Simulation summary

Rh2AuGa2 (P4/mbm) by r2SCAN meta-GGA -> plasma frequency 4.89 eV, rms Fermi velocity 5.66 ×10⁵ m/s, resistivity times mean free path 12.5 ×10⁻¹⁶ Ω m², lowest plasma frequency 4.68 eV, highest plasma frequency 5.29 eV, resistivity times mean free path along best axis 10.1 ×10⁻¹⁶ Ω m²
Fr4HgBi2 (R-3m) by r2SCAN+rVV10 -> hole mass (in the ab plane) 0.99 m_e, hole mass (along c) 1.1 m_e
RaEuBr4 (C2/c) by r2SCAN+rVV10 -> electron density of states mass 2.3 m_e, effective density of conduction states at 300 K 8.8e+19 per cm³, distance to the next conduction band of its spin 1.30 eV, distance to the conduction bottom of the other spin 0.84 eV, hole density of states mass 32 m_e, effective density of valence states at 300 K 4.4e+21 per cm³
BaSrYNbO6 (P222) by r2SCAN meta-GGA -> distance to the next valence band 0.00 eV
HfTiRuRh (F-43m) by r2SCAN meta-GGA -> states at the Fermi level per eV per atom of its element (Hf 5d) 0.50, states at the Fermi level per eV per atom of its element (Ti 3d) 1.17, states at the Fermi level per eV per atom of its element (Ru 4d) 0.50, states at the Fermi level per eV per atom of its element (Rh 4d) 0.93
KBa2LaF8 (I-4m2) by r2SCAN meta-GGA -> formation energy -4.1 eV per atom
LaPdP (I4_1md) by r2SCAN meta-GGA -> resistivity times mean free path along worst axis 116 ×10⁻¹⁶ Ω m²
AgAu5Ga (P4/mmm) by r2SCAN meta-GGA -> computed band gap with spin-orbit coupling 0.00 eV